DFT-r2SCAN gives Mg on Al's site next to Ti on Al's site in wurtzite AlN (P63mc) (charge 0, atom: Mg with 4 N at 2.01 to 2.07 Å, part of the defect) a Bader charge of Mg (ground state) of 1.61 e.
rev-vdW-DF2 predicts that Ni(cyclo[C(CHCH3)CHCHCHCH])(EtCp) adsorbed on Al-terminated NiAl(100) (remark: a bond is so stretched that an adsorbate may be little more than its pieces) has a net Bader charge on the adsorbate of -4.33 e, a work function change on adsorption (one adsorbate per 1.49 nm²) of -0.59 eV and a highest harmonic wavenumber of the adsorbate of 3121 cm-1.
B2GP-PLYP-D3(BJ)//ωB97X-D3(BJ) predicts that gaseous CoCp(CO)(CNMe) (name: carbonyl(cyclopentadienyl)(methyl isocyanide)cobalt) (remark: the double hybrid and the other functionals disagree; an electronic state is unsure) has a vertical ionization energy of 7.42 eV.
DFT-HSE06 gives N-vacancy defect near the interface between Al2SiO5 and GaN(0001) (d = 1.5 Å into GaN, interface 1: Ga-polar GaN(0001)/Al2SiO5) (remark: one site in one model; one charge is only metastable; the defect moves or rebonds away from this site; this method missed its lab check) a transition level above valence band of GaN (+1/0) of 3.44 eV.